Calculated properties

| formula | symmetry | case | functional | remark | result |
|---|---|---|---|---|---|
| CuNbO3 | C2/m | - | HSE06 hybrid DFT | - | HSE06 birefringence at 193 nm 0.162; HSE06 refractive index at 193 nm 2.32 |
| AlB2-type TaB₂ | P6/mmm | - | r2SCAN, for the best-conducting or the mean polarisation | above a zero of ε1 at 3.72 eV that is too damped to count | ħω_p of the lowest plasmon (most conductive polarisation or polarisation average) 23.82 eV |
| HfNi₄As₂(211) surface | P4₂/mnm | without spin polarization | r2SCAN meta-GGA | - | surface energy per unit area 1.46 J m-2 |
| Y₂HgTe | Cmcm | - | r2SCAN meta-GGA | - | net spin moment 0.00 μB per atom |
| TiZnAl2 | P4/mmm | - | r2SCAN meta-GGA | - | ρ(300 K) for 8 nm × 8 nm wire (r2SCAN, SOC-corrected where applicable) 22.6 uOhm cm; electron Drude lifetime τD at T = 300 K from r2SCAN, with spin–orbit correction if any 27.5 fs; phonon-limited resistivity at 77 K from the Ziman formula (r2SCAN, including any spin-orbit correction) 0.52 uOhm cm; Drude plasma frequency from r2SCAN, SOC-corrected where applicable 5.15 eV; d ln ρe-ph/dT at T = 300 K (r2SCAN, SOC-corrected where applicable) 0.410 % per K; resistivity anisotropy ρ_max/ρ_min (r2SCAN, with any spin-orbit correction) 1.20 |
| Sc2Zr5O13 | R3 | - | r2SCAN meta-GGA | - | minimum principal strain per unit electric field along the polar axis -2.7 pC/N; k²_max (thickness-shear mode) 2.0 %; largest thin-film transverse piezoelectric coefficient e31,f 0.90 C/m²; maximum piezoelectric energy-harvesting FOM (e31,f)²/(ε_0ε_r) 2.3 GPa |
| normal spinel Mg₂TiO₄ | - | temperature: 300 | Boltzmann equation in r2SCAN+U | - | average lattice thermal conductivity at 300 K (r2SCAN+U) 28.48 W m-1 K-1; r2SCAN+U BTE phonon thermal conductivity κph in the direction of poorest heat conduction at 300 K 28.48 W m-1 K-1; lattice thermal conductivity anisotropy κ_max/κ_min at 300 K (r2SCAN+U, BTE) 1.00; mean relative phonon linewidth at 300 K (r2SCAN+U) 0.9 %; coherence fraction κC/κL at 300 K (r2SCAN+U, BTE) 3.00 % |
| NaGaO2 | Pna21 | - | r2SCAN meta-GGA | - | high-frequency dielectric constant ε∞ (r2SCAN) 2.90 |
| Sc₃InS₆ | C2/c | temperature: 900, bands: hse06, doping: 19 | Boltzmann transport with scattering in proportion to the density of states (r2SCAN's bands fitted to HSE06's, with spin-orbit coupling) | - | Seebeck coefficient at 900 K and an electron concentration of 10¹⁹ cm⁻³ (scattering rate proportional to the DOS) -454 uV/K; Seebeck coefficient α at nh = 10¹⁹ cm⁻³ and T = 900 K with relaxation time τ ∝ 1/DOS 441 uV/K |
| InPO₄·H₂O | P-1 | - | r2SCAN+rVV10 | - | K0 63 GPa |
| NaO | Pm-3m | - | r2SCAN meta-GGA | - | shear modulus 22 GPa; Young's modulus 58 GPa |
| KCrV₂O₇ | P2/c | - | r2SCAN+U | without scattering by spins | κL along a at 300 K (BTE, r2SCAN+U) 1.33 W m-1 K-1; r2SCAN+U phonon thermal conductivity in the b direction at 300 K from the Boltzmann transport equation 4.60 W m-1 K-1; phonon thermal conductivity in the c direction at 300 K from the BTE with r2SCAN+U force constants 5.86 W m-1 K-1; largest eigenvalue of κ_lat (r2SCAN+U, phonon BTE, T = 300 K) 5.86 W m-1 K-1; average κL at 300 K without isotope scattering (r2SCAN+U, phonon BTE) 3.90 W m-1 K-1 |
| TiIrGe | Pnma | - | r2SCAN meta-GGA | - | Fermi-surface variation of the superconducting energy gap Δ calculated with r2SCAN 24 %; intrinsic coherence length ξ0 from r²SCAN 17 nm; clean-limit London penetration depth (r2SCAN) 105 nm; λ⟨ω²⟩ (r2SCAN) 281 meV² |
| Ca₂InTaO₆ | R3 | - | Boltzmann equation in the hybrid HSE06 | - | relative coherence contribution to the lattice thermal conductivity at 300 K (BTE, HSE06) 6.23 %; max-to-min anisotropy ratio of the phonon thermal conductivity at 300 K from HSE06 BTE calculations 1.22; lowest directional lattice thermal conductivity at 300 K from the Boltzmann transport equation with HSE06 5.46 W m-1 K-1; mean relative phonon linewidth at 300 K (BTE, HSE06) 2.38 %; orientation-averaged phonon thermal conductivity at 300 K calculated with the HSE06 hybrid functional 6.26 W m-1 K-1 |
| CaNb₂O(P₄O₁₃)(P₂O₇) | C2/m | (110)-oriented surface | r2SCAN meta-GGA | - | ionisation energy 7.83 eV |
| Ba5SiI4 | I4/m | (110) surface | r2SCAN meta-GGA | - | electron work function 1.62 eV |